cubic FeNb6Rh (211) [Pm-3, no. 200]
functional: r²SCAN
specific surface energy: 2.6 J m-2

tetragonal AlCo4Mn3 (103) [I4/mmm, no. 139]
functional: r²SCAN
specific surface energy: 2.6 J m-2

tetragonal Mn2Pd7Sn3 (114) [I4/mmm, no. 139]
functional: r²SCAN
specific surface energy: 1.3 J m-2

Ca5Sn2 [Cccm], (112) surface
functional: r²SCAN
specific surface energy: 0.6 J m-2

monoclinic B32In15Ir32Pt (20-1) [C2/m, no. 12]
functional: r²SCAN
specific surface energy: 1.8 J m-2

tetragonal Co3RuSc4 (111) [P4/mmm, no. 123]
functional: r²SCAN
specific surface energy: 2.1 J m-2

orthorhombic Ni2Te2Y5 (021) [Cmcm, no. 63], no spin
functional: r²SCAN
specific surface energy: 0.8 J m-2

tetragonal Al8Fe4Tb (211) [I4/mmm, no. 139]
functional: r²SCAN
specific surface energy: 1.9 J m-2

La3SbI3 [I4132], (210) surface
functional: r²SCAN
specific surface energy: 0.4 J m-2

tetragonal Ge3P16Si4Zn8Zr (114) [I-4, no. 82]
functional: r²SCAN
specific surface energy: 0.9 J m-2

Ag8Ga7CrO16 [R-3m], (11-20) surface
functional: r²SCAN
specific surface energy: 1.1 J m-2

orthorhombic AgAlSTe (011) [I2_12_12_1, no. 24]
functional: r²SCAN
specific surface energy: 0.4 J m-2

monoclinic Br4Er4Os (130) [C2/c, no. 15]
functional: r²SCAN
specific surface energy: 0.2 J m-2

orthorhombic Mg5NdNi (021) [Cmcm, no. 63], no spin
functional: r²SCAN
specific surface energy: 1.0 J m-2

tetragonal Cu2Ho2Zn (301) [P4/mbm, no. 127]
functional: r²SCAN
specific surface energy: 1.2 J m-2

tetragonal BeCo2 (107) [I4/mmm, no. 139]
functional: r²SCAN
specific surface energy: 2.7 J m-2

trigonal NSn2Ti6 (0001) [P-3m1, no. 164]
functional: r²SCAN
specific surface energy: 1.9 J m-2

monoclinic O9Ti2V4 (001) [C2/c, no. 15]
functional: r2SCAN+U+rVV10
specific surface energy: 1.8 J m-2

monoclinic Hf5N5Ti (101) [C2/m, no. 12]
functional: r²SCAN
specific surface energy: 1.7 J m-2

Hf3Ge [P42/n], (130) surface
functional: r2SCAN+rVV10
specific surface energy: 2.2 J m-2

hexagonal Al3BC3 (11-20) [P6_3cm, no. 185]
functional: r²SCAN
specific surface energy: 1.6 J m-2

tetragonal AsB2P (101) [I-42d, no. 122]
functional: r²SCAN
remark: may be polar
specific surface energy: 2.0 J m-2

orthorhombic AsPdZr (011) [Pmmn, no. 59]
functional: r²SCAN
specific surface energy: 1.6 J m-2

orthorhombic Sc3Se (001) [Pnma, no. 62]
functional: r²SCAN
specific surface energy: 1.1 J m-2

cubic FeRu16Si15 (311) [Fm-3m, no. 225]
functional: r²SCAN
specific surface energy: 2.3 J m-2

OsAl [Pm-3m], (110) surface
functional: r2SCAN+rVV10
specific surface energy: 3.0 J m-2

Si4Se3S [Pmn21], (010) surface
functional: r²SCAN
remark: perhaps lowered by a distortion
specific surface energy: 0.1 J m-2

Ti6Ge5 [Ibam], (010) surface
functional: r2SCAN+rVV10
specific surface energy: 1.8 J m-2

rhombohedral CuHf4N3 (0001) [R-3m, no. 166]
functional: r²SCAN
specific surface energy: 1.9 J m-2

trigonal Nd2S2Te (01-13) [P-3m1, no. 164]
functional: r²SCAN
specific surface energy: 0.6 J m-2

HfTa3Ga2 [Fmm2], (131) surface
functional: r²SCAN
specific surface energy: 2.5 J m-2

orthorhombic AsInMg2N4 (120) [Pmn2_1, no. 31]
functional: r²SCAN
specific surface energy: 1.5 J m-2